First-principles data

Li3BaCaPN4 (P2_1) | DFT (r2SCAN) | ρ_calc 3.59 g/cm³ | energy above the lowest-energy combination of other phases 15 meV per atom | E_coh 4.10 eV atom⁻¹
Co3NiIr2 (C2/m) | DFT (r2SCAN) | cell volume per atom 12 Å^3/atom
Cs3Co2NbN4 (P-1) | DFT (r2SCAN) | calculated smallest direct gap 1.10 eV
MgNi21Pt42Ag8 (P3m1) | DFT (r2SCAN) | highest magnetic moment on any atom 1.17 μ_B | magnetization 0.07 T | magnitude of the spin polarization at the Fermi level 15 % | energy change from FM to the most stable non-FM ordering -24 meV per magnetic atom
CaY2Te4 (P2_1/c), no spin | r2SCAN+rVV10 | cell volume per atom 35 Å^3/atom
(C3AsN3BrF7)(C3AsN3F8)3 (P1) | r2SCAN, without spin-orbit coupling, over all directions | average electron effective mass 42.45 mₑ
SnV2I6 (P-3m1) | r2SCAN+rVV10 | shear modulus μ 11 GPa | Young's modulus 28 GPa
AcP (Fm-3m) | DFT (r2SCAN) | r2SCAN high-frequency relative permittivity 13.57